Calculations on trimethylamine adsorbed on methylated a-SiO2 representing SiOCH, with surface densities of 2.8 nm⁻² for Si-CH3 and 1.4 nm⁻² for OH (1.45 nm² cell, gas at 10 Pa) with transition-state theory on r²SCAN+rVV10 (remark: not checked against measurements; one patch of a glass that a learned potential made; the slab may have a lower form) yield a log10 of the equilibrium fractional coverage of the molecular (non-dissociated) precursor state at 250 °C, ignoring its reactions of -5.0.